Simulation summary

Formula & Case & Method & Remark & Result \\
\hline
subsurface N_i at the Al-terminated γ-TiAl(110) surface & indices of the four-atom cell, 1.5 N atoms/nm², most stable site up to 2.15 Å deep & rev-vdW-DF2 & - & height of N above the clean surface's top atoms -2.68 Å; distance from N to the nearest Ti 2.05 Å; distance from N to the nearest Al 2.06 Å; Bader charge of N -2.14 e \\
clean Ge(001)-(2×1) & reaction Ga (second layer) + Ge (top layer) → Ga (top layer) + Ge (second layer) (direct exchange between the top two layers; the two bonded atoms swap places directly, with no adatom or vacancy to help), periodic surface cell, 2.56 nm² & HSE06-D3(BJ)//r2SCAN+rVV10 & not checked against measurements; its electronic state is in doubt & activation barrier (largest rise from a minimum to a saddle) 1.26 eV; reverse barrier (largest rise from a minimum to a saddle) 1.52 eV \\
amorphous In-Ga-Zn oxide (In:Ga:Zn = 1:1:2) & O atom (bonded to 1 In and 2 Zn; 3.04 Å from the defect) at interstitial H (charge +1; as a hydroxyl; nearest metals Ga at 2.5 Å, In at 2.6 Å, In at 2.7 Å, Ga at 2.9 Å and Zn at 3.0 Å) & r²SCAN & not checked against measurements; a learned potential made the glass; without the cell's charged background, about 0.2 eV higher per unit of positive charge; with the core hole its sign may differ & initial-state O 1s binding-energy shift (relative to its element's mean in the defect-free film) -0.51 eV; initial-state O 1s binding-energy shift (relative to the same atom without the defect) -0.01 eV \\
oxygen in-diffusion at Pd(111) & adsorbed oxygen at 5.0 atoms per nm² (3 per cell), only the most loosely bound atom below the surface, moving from its most favorable site at most 2.15 Å deep to the most favorable one between 2.15 and 4.3 Å deep & rev-vdW-DF2 + harmonic transition-state theory & not checked against measurements & log10 of the rate constant in s⁻¹ (200 °C) -5.3; log10 of the rate constant in s⁻¹ (300 °C) -2.1; log10 of the rate constant in s⁻¹ (400 °C) 0.1 \\